[TASK] a Ge dangling bond (backed by two Ge and one O) near the interface of GeO2 on Ge(001), 0.8 Å into the Ge from interface 1 (remark: one site in one model; one charge is only metastable; the same calculation in HSE06 failed its lab check on Si and SiC): (+1/0) charge transition level above the Ge VBM = -0.28 eV
[HISS] near-interface trivalent germanium (two Ge back bonds, one O back bond), SiO2 on Ge(001), 0.6 Å into the Ge from interface 1 (remark: one site in one model; the same calculation in HSE06 failed its lab check on Si and SiC): (+1/-1) charge transition level above the Ge VBM = 0.29 eV